First-principles data

crystal & symmetry & case & method & remark & result \\
\hline
Ni3In & Pm-3m & - & DFT-HSE06 & - & D(E) averaged from about 0.2 eV below to about 0.2 eV above E_F 0.293 states/eV per atom; spin polarisation of the electronic states near the Fermi level 1.05 % \\
Ti2TaGe6 & C222 & - & WC & - & D(E) averaged from about 0.4 eV below to about 0.4 eV above E_F 0.354 states/eV per atom \\
Ti8In & I4/mmm & (001) surface plane, 3.9 Å thick film & vdW-DF-C09 & - & vacuum work function 3.2 eV \\
CaNi2Cu4 & I4/mmm & (101) surface plane, 3.8 Å thick film & HISS & doubtful: it includes the strain energy of another functional's geometry & γ_surf 1.5 J/m^2 \\
LiNiSO4F & P-1 & - & r2SCAN+rVV10 & - & maximum local spin moment 1.733 μ_B \\
Zr3Ti4NiSi8 & Pm & neutral vacant Ti site (Va_Ti) (7-fold site), 32-atom simulation cell, with respect to the elemental phases & DFT-PBEsol & - & formation energy E_f 3.6 eV \\
Ca2VO3 & Immm & Cl substituting for O (site 1 of 2), 1 in 24 & SOGGA & - & net spin magnetic moment per cell 0.998 μ_B; maximum local spin moment 2.775 μ_B \\
HfRhAs & - & film, in (10-10) orientation,, thickness ≈ 11 Å, indices referred to the ordered cell, Zr substituted for the outermost Hf & rev-vdW-DF2 & - & calculated bandgap 0.0 eV \\